TlBiSn2S6 (No. 31)
functional: HSE06
calculated minimum direct band gap: 1.80 eV

lead(IV) fluoride (No. 171)
functional: r2SCAN
formation energy from the elements: -2.0 eV atom⁻¹
experiment: PbF4 (I4/mmm): formation enthalpy = -225.1 kcal/mol (single crystal, 298 K)